Calculated properties

A (100)-oriented surface of IrFe3 (Pmmn) (film thickness 6.0 Å) was studied in PBEsol+DMFT, where its calculated E_gap equals 0.00 eV.

The (10-11) surface of Rh4NiSi2 (R-3m) (10.3 Å film) was studied in HSE06, where its calculated E_gap equals 0.00 eV.

A (10-10)-oriented surface of GaAu (P6_3/mmc) (film thickness 10.0 Å) was studied in PBEsol, where its calculated E_gap equals 0.00 eV. When bulk GaAu (B31) is measured, the band gap is 0 eV (a metal, no gap).

A (101)-oriented surface of Au4PtSc5 (P4/mmm) (film thickness 13.2 Å) was studied in r2SCAN, where its calculated E_gap equals 0.00 eV.

Within PBEsol, YInS2 (R3m) is found to have a calculated E_gap of 0.60 eV.

Within r²SCAN+D4, a (010)-oriented surface of ordered In0.4Ga0.2Al0.4As (Imm2) (film thickness 8.3 Å) is found to have a calculated E_gap of 1.30 eV.

A (11-20)-oriented surface of GaTi2C (R3m) (film thickness 7.6 Å) was studied in HSE06, where its calculated E_gap equals 0.00 eV.

Sn3S4Se2 (C2/m) was studied in HSE06@PBE, where its calculated E_gap equals 1.56 eV.

InPdBa (C2/m) was studied in rev-vdW-DF2, where its calculated E_gap equals 0.00 eV.

Within HISS, MgSnGe2O6 (C2/c) is found to have a calculated E_gap of 3.65 eV.

SiTe (silicon monotelluride) (P-3m1) was studied in HSE06, where its calculated E_gap equals 0.00 eV. In experiments on SiTe (amorphous), the optical gap is 1.24 eV (mobility edge to mobility edge transition, pump-probe reflectivity).

Within PBEsol, a (100)-oriented surface of Pd3Pt4Sb (I4/mmm) (film thickness 7.9 Å) is found to have a calculated E_gap of 0.00 eV.

Within HSE06, Y4GeBiTe2 (P2/m) is found to have a calculated E_gap of 0.00 eV.

A (010)-oriented surface of ScLuY2O6 (P2_1/c) (film thickness 10.9 Å) was studied in HSE06, where its calculated E_gap equals 4.66 eV.

LaRu2GeP (I4mm) was studied in SG4, where its calculated E_gap equals 0.00 eV.

Within rev-vdW-DF2, the (10-11) surface of Ni2CuAl4 (R-3m) (10.4 Å film) is found to have a calculated E_gap of 0.00 eV.

Within HSE06, a (11-20)-oriented surface of NaGeBiTe3 (P3m1) (film thickness 8.6 Å) is found to have a calculated E_gap of 1.44 eV.

Within HSEsol, a (110)-oriented surface of ZnPd2Sc3 (P4/mmm) (film thickness 7.0 Å) is found to have a calculated E_gap of 0.00 eV.

Within HSE06, a (010)-oriented surface of GaZnAgTe3 (Cm) (film thickness 10.8 Å) is found to have a calculated E_gap of 2.06 eV.

BaCaSb (P4/nmm) was studied in HSE06, where its calculated E_gap equals 0.00 eV.

A (110)-oriented surface of CoNbTi2 (P4/mmm) (film thickness 6.4 Å) was studied in PBEsol, where its calculated E_gap equals 0.00 eV.

A (100)-oriented surface of Ga2MgGeN4 (I-42m) (film thickness 6.9 Å) was studied in HSE06, where its calculated E_gap equals 0.72 eV.

Within PBEsol, a (100)-oriented surface of PdMnP (P4/nmm) (film thickness 7.3 Å) is found to have a calculated E_gap of 0.00 eV.

Zn5S3Se2 (Imm2) was studied in LDA, where its calculated E_gap equals 1.50 eV.

Within HSE06, a (100)-oriented surface of Zn4RuSc2 (P4/nmm) (film thickness 6.7 Å) is found to have a calculated E_gap of 0.00 eV.

Within vdW-DF-cx, NiCo2Ta (I-4m2) is found to have a calculated E_gap of 0.00 eV.

A (010)-oriented surface of ordered MgGe0.5Si0.5N2 (Pmn2_1) (film thickness 11.4 Å) was studied in r²SCAN+D3(BJ)-ATM, where its calculated E_gap equals 2.43 eV.

Within HSE06, a (100)-oriented surface of AgAu2 (Cmcm) (film thickness 8.2 Å) is found to have a calculated E_gap of 0.00 eV.

Within HSE06, a (10-11)-oriented surface of Sn4Pt2Rh (R-3m) (film thickness 10.9 Å) is found to have a calculated E_gap of 0.00 eV.

An isolated sheet of ZrHf2S3Se3 (P31m) (layer count 2) was studied in optB86b-vdW, where its calculated E_gap equals 0.72 eV.

Zn4Mg2S5Te (Cm) was studied in r²SCANh, where its calculated E_gap equals 2.12 eV.

Within HSEsol+SOC, a (110)-oriented surface of Bi2Pd4Ca3 (C2/m) (film thickness 8.4 Å) is found to have a calculated E_gap of 0.00 eV.